crystal & space group & theory & remark & ΔE$_f$ [eV atom⁻¹] \\
\hline
ClTeV & C2/m & r²SCAN+D3(BJ) & - & -0.87 \\
Ga$_4$Mn & Im$\bar{3}$m & DFT-r2SCAN & - & -0.15 \\
HfS$_2$Se$_2$Zr & C2/m & DFT-r2SCAN & doubtful: it includes the strain energy of another functional's geometry & -1.69 \\
K$_2$Na$_2$SeTe & P4mm & MS-PBEl & - & -1.09 \\
Cd$_2$Sb$_2$Yb & P$\bar{3}$m1 & DFT-HSE06 & - & -0.56 \\
Al$_3$IrTi & P3m1 & optB88-vdW & - & -0.53 \\
Na$_6$OPo$_2$ & P$\bar{3}$m1 & rev-vdW-DF2 & doubtful: it includes the strain energy of another functional's geometry & -0.97 \\
HfZrGe2As2 & P4mm & optPBE-vdW & - & -0.67 \\
MoNbSi$_5$Ti & P4/mmm & DFT-r2SCAN & - & 0.05 \\
AlCu$_2$Ni & F$\bar{4}$3m & DFT-HSE06 & - & -0.27 \\
AlGa3NAs3 & Pm & DFT-HSE06 & - & -0.39 \\
Fe$_2$Ge$_3$Mn & Cmmm & DFT-PBEsol & - & -0.20 \\
Ag$_8$W & I4/mmm & DFT-PBEsol & - & 0.31 \\
Au$_2$BaPbTe$_4$ & I222 & PET-MAD-S 1.6 (machine-learned potential) & - & -0.62 \\
Cd$_2$MgS$_4$Zn & P$\bar{4}$2m & DFT-r2SCAN & - & -1.07 \\
K$_3$La$_3$S$_3$SeTe$_2$ & Cm & N12 & - & -1.63 \\
CaIrLa$_2$ & R3m & SOGGA & - & -0.32 \\
Si$_2$TaZr & Pmc2$_1$ & TM & - & -0.81 \\
LiAgP2 & C2/m & DFT (LDA) & doubtful: it includes the strain energy of another functional's geometry & -0.18 \\
Fe$_2$Ge$_2$LaSi$_4$Y & Amm2 & DFT-r2SCAN & - & -0.45 \\
Ge$_8$SSe$_3$Te$_4$ & R$\bar{3}$m & GAM & - & 0.02 \\
CaSb$_2$Sr$_2$ & Cmc2$_1$ & DFT-r2SCAN & - & -1.24 \\
AsGeRu$_2$Sr & I4mm & DFT-r2SCAN & - & -0.67 \\
AlTe & R-3m & r²SCAN+D3(BJ) & - & -0.43 \\
yttrium orthoferrite (YFeO$_3$) & R$\bar{3}$c & DFT-HSE06 & doubtful: it includes the strain energy of another functional's geometry & -2.66 \\
FIK & I4/mmm & DFT-PBEsol & - & -1.86 \\
CaCoP$_2$Rh & I$\bar{4}$m2 & DFT (LDA) & doubtful: it includes the strain energy of another functional's geometry & -0.99 \\
NS$_3$Y$_4$ & I4/mmm & PET-MAD-S 1.6 (machine-learned potential) & - & -2.13 \\
HfPdCu4 & F-43m & DFT-r2SCAN & - & -0.33 \\
Bi$_2$Ca$_2$O$_2$Pb$_3$ & P$\bar{4}$m2 & WC & doubtful: it includes the strain energy of another functional's geometry & -0.95 \\
CsNiH & Cmcm & DFT (LDA) & doubtful: it includes the strain energy of another functional's geometry & 0.01 \\
SSe$_3$Sn$_2$ & Fmm2 & RPA@r²SCAN & doubtful: it includes the strain energy of another functional's geometry & -0.26 \\